Formula & Space group & Functional & Result \\
\hline
MnCm$_6$Si$_2$S$_{14}$ & P3 & r2SCAN & nearest neighbours (Si–S) 2.09 Å; nearest neighbours (Mn–S) 2.56 Å; nearest neighbours (Cm–S) 2.79 Å \\
HgSnCl$_2$ (mercury tin chloride) & R$\bar{3}$m & r2SCAN+rVV10 & nearest neighbours (Sn–Cl) 2.85 Å; nearest neighbours (Hg–Cl) 3.69 Å \\